Calculated properties

## hexagonal FeCoAs (space group P-62m, #189), substitutional Ru impurity at the Fe site (RuFe), substitution level 1/9
r2SCAN meta-GGA results
remark: doubtful
substitution energy: -0.30 eV

## hexagonal Zr₄GaN₂S (space group P-6m2, #187), substitutional Hf impurity at the Zr site (HfZr) (site 2 of 2), substitution level 1/16
r2SCAN meta-GGA results
lattice constant a: 3.324 Å
lattice constant c: 12.95 Å
mean distance from the doped site to its 3 nearest neighbours: 2.215 Å
change in volume per atom: -0.312 %

## monoclinic Sc₄SbTeS₃ (space group Cm, #8)
DFT-LDA results
remark: doubtful: it includes the strain energy of another functional's geometry
formation energy: -1.72 eV/atom

## hexagonal Ti₂Sn (space group P6₃/mmc, #194), substitutional Sb impurity at the Sn site (SbSn), 12.5% Sb doping
r2SCAN meta-GGA results
density of states within about 0.4 eV of the Fermi level: 0.857 states/eV per atom

## CuIn3As2Te2 (space group P-4m2), Hg substituting for Cu, 1 in 4
HSE06 hybrid DFT results
remark: doubtful
substitution energy: 0.95 eV

## trigonal Ta₂Nb₂W₇Mo (space group P3m1, #156), substitutional Zr impurity at the Nb site (ZrNb) (14-fold site), substitution level 1/6
GAM results
substitution energy: 0.97 eV

## YNbN2 (space group Pnma), neutral N vacancy (next to 3 Nb and 3 Y), 32-atom cell
r2SCAN meta-GGA results
mean outward shift of the defect site's first shell of neighbours: 0.050 Å
largest shift of a host atom: 0.101 Å

## La4Cu8As5P (space group C2)
DFT (PBEsol) results
volume: 18.5 Å³/atom

## tetragonal Sc₄TiN₄ (space group I4/m, #87), (100) surface, film thickness 7.0 Å
HSE06 hybrid DFT results
work function: 2.19 eV

## BaCaAuO2Cl (space group P2/m)
HISS results
remark: doubtful
electron effective mass: 0.58 m_e

## monoclinic Zr₂Sn₃Se₁₀ (space group C2/m, #12), two-dimensional (2D) nanosheet, N = 2 layers
HSE12s results
calculated band gap: 1.25 eV

## tetragonal Cs₂TcBr₄I₂ (space group I4/mmm, #139)
vdW-DF3-opt1 results
remark: doubtful: a missing or small moment may come from starting with too little spin, or none
density of states within about 0.4 eV of the Fermi level: 0.882 states/eV per atom